Calculated properties

LDA gives V2GaC in P63/mmc (+2.4% uniaxial strain along [11-20]) a V/N of 11.5 Å³/atom.
r2SCAN+D3(BJ) predicts that CuAu-ordered GaAlN2 in P-4m2 (at 10 GPa) has a V/N of 10.4 Å³/atom.